Calculated properties

- Y2ScFeGe3 in C2/m: r²SCAN K$_0$ 89 GPa